Computed values

Calculations on a Cd dopant on an Al site in cubic ordered Ga<sub>0.875</sub>Al<sub>0.125</sub>As (space group F-43m, cubic) (an ordered alloy, with the pure elements as reservoirs) with r²SCAN with HSE06 band edges (remark: not checked against measurements) yield a formation energy with the Fermi level at midgap of 1.24 eV and a most stable charge state with the Fermi level at midgap of -1 e.